DFT results

[hybrid DFT (HSE06)] Σ9 (221)[1-10] symmetric tilt grain boundary in diamond-cubic Si (remark: from thin grains and few k-points, so it can be tenths of an eV off): calculated electronic band gap = 1.30 eV, EHO − E_VBM(bulk) = -0.06 eV, lowest empty level relative to the bulk CBM = 0.10 eV